DFT results

According to r²SCAN+rVV10, Ge(100)-(2×1), with one Cl on each dimer atom, after replacing 6.3 Cl per nm² by F (1.28 nm² cell) (remark: this method missed its lab check on level shifts) has a highest occupied level of the slab's upper half (relative to vacuum) of -7.23 eV and a lowest unoccupied level of the slab's upper half (relative to vacuum) of -5.91 eV.
At the HSE06//r²SCAN+rVV10 level, diamond(100)-(2×1), with one H on each dimer atom, after replacing 11.9 H per nm² by Cl (1.01 nm² cell) (remark: r2SCAN+rVV10 missed its lab check on level shifts) shows a highest occupied level of the slab's upper half (relative to vacuum) of -6.44 eV and a lowest unoccupied level of the slab's upper half (relative to vacuum) of -1.44 eV.